First-principles data

Mg₆SSe₅(010) slab (No. 12), slab thickness = 17.2 Å
functional: HSE06
theoretical minimum direct band gap: 2.055 eV